DFT results

compound  system  theory  remark  result
OH-terminated α-cristobalite SiO₂(101) with 4.9 single Si-OH groups per nm²  band of the O-H stretch of hydrogen-bonded OH bonded to Hf and Si (one mode per cell) at the reacting site after the step O-H* + HfCl4 → O-HfCl3* + HCl, lateral cell size 1.6 nm²  r²SCAN+rVV10  the product may have lower forms  mean length of the stretching bonds 0.978 Å; Cartesian force constant between the bond's two atoms (along the bond) 42.9 eV/Å²; hydrogen-bond length from H to O 2.15 Å
bare (0001) facet of β-phase Si₃N₄  band of the symmetric Si-N stretch of N bonded to Hf and two Si (mixed with the skeletal bend at Si bonded to Cl, Hf and three N; one mode per cell) at the reacting site after the step HfCl4 → HfCl3* + Cl*, lateral cell size 1.5 nm²  HSE06-D3(BJ)  the product may have lower forms  mean length of the stretching bonds 1.723 Å